DFT results

formula, symmetry, case, theory, remark, density of states within about 0.4 eV of the Fermi level [states/eV per atom]
niobium digermanide, P3212, "neutral antisite Nb on the Ge sublattice, cell size N_atoms = 27", DFT (PBE), "doubtful: the average over energy may be far from the value at the Fermi level itself, and can even change the other way", 0.405
VTiSi2, Cmmm, -, optB88-vdW, -, 0.714